First-principles data

crystal; case; theory; remark; C_Q (e²qQ/h) of ⁶⁷Zn [MHz]
amorphous InGaZnO4 quenched at 270 K/ps; "Zn atom (bonded to 4 O; 3.51 Å from the defect) at an O vacancy holding two H (charge 0; as two H on metals; the missing O was bonded to 2 In and 1 Ga; nearest metals Ga at 1.8 Å, In at 2.3 Å, Zn at 2.8 Å, In at 2.9 Å and Zn at 3.5 Å)"; HSE06 on r2SCAN geometries; "such values missed their lab check; a learned potential made the glass; includes a lasting rearrangement of the glass"; 38.5